First-principles data

Within RPBE, an O vacancy near the interface of a SiO2 layer on the polar faces of Al0.25Ga0.75N (5.9 Å into the amorphous SiO2 from interface 1, the metal face, (0001), of Al0.25Ga0.75N against SiO2, total charge 0, reaction: among the atoms of Si-Si + H2, a step that breaks H-H and forms Si-H and Si-H) (remark: one path at one site in one model; may include a change elsewhere in the stack; not checked against measurements) is found to have an EFS − E(site⁰) − E(H2, gas) of -2.16 eV.